First-principles data

Li3SrAlTe4 (P-43m), -1% biaxial strain in the (001) plane / DFT-PBEsol / calculated smallest direct gap: 1.329 eV